Simulation summary

Pd₈Mn₂S (#71) | r2SCAN meta-GGA | largest spin magnetic moment in an atom-centered sphere: 4.23 μB
MnCd₃I₈ (#166) | r²SCAN+U+rVV10 | largest spin magnetic moment in an atom-centered sphere: 4.64 μB
B2 YIr (Pm-3m) | r2SCAN meta-GGA | largest spin magnetic moment in an atom-centered sphere: 0.22 μB
MnCl₂·2H₂O (#12) | r²SCAN+U+rVV10 | largest spin magnetic moment in an atom-centered sphere: 4.21 μB
Ga₂Sc₇Te₂ (#44) | r2SCAN meta-GGA | largest spin magnetic moment in an atom-centered sphere: 0.33 μB
MnY₂BaS₅ (#140) | r2SCAN meta-GGA | largest spin magnetic moment in an atom-centered sphere: 3.99 μB
FePd12In3 (P4/mmm) | r2SCAN meta-GGA | largest spin magnetic moment in an atom-centered sphere: 3.56 μB
Zn₂Ir₂Co₂TaHf (#115) | r2SCAN meta-GGA | largest spin magnetic moment in an atom-centered sphere: 1.36 μB | energy of the lowest competing magnetic order relative to the lowest altermagnetic order: -2.1 meV per magnetic atom